Computed values

| formula | symmetry | method | m$_e$* [m_0] |
|---|---|---|---|
| BaLaCuTeS$_2$ | Cmcm, no. 63 | r2SCAN+rVV10 | 0.73 |
| Nb2O2(SO4)3 | Pna21 | r²SCAN | 6.10 |
| Cu2NiO2 | C2/c | r²SCAN | 1.50 |
| Li$_4$CoMnO$_6$ | C2, no. 5 | r2SCAN+U | 18.00 |
| Na$_2$TbPuTe$_4$ | P2/m, no. 10 | r2SCAN+rVV10 | 9.10 |
| LuPaO4 | P4/mmm | r²SCAN | 1.60 |
| C$_3$HO$_6$Tb | Pnma, no. 62 | r2SCAN+rVV10 | 7.10 |
| chalcopyrite MgSnP$_2$ | - | r²SCAN | 0.19 |
| K2BaPu2O7 | I4/mmm | r²SCAN | 4.60 |
| RbVO$_2$(SO$_4$) | P2$_1$2$_1$2$_1$, no. 19 | r²SCAN | 1.50 |
| KMoSbO$_5$ | P2$_1$/c, no. 14 | r²SCAN | 4.20 |
| Na2MnS3 | C2/m | r²SCAN | 2.70 |